| Compound | Space group | System | Functional | Largest screened d-shell local moment in the paramagnetic phase [μ_B] | Largest equal-time local magnetic moment of any d shell [μ_B] | Quasiparticle mass enhancement |
|---|---|---|---|---|---|---|
| TiSnPtSe6 | P312 | at p = 8 GPa | PBEsol+DMFT | 0.137 | 1.442 | 1.118 |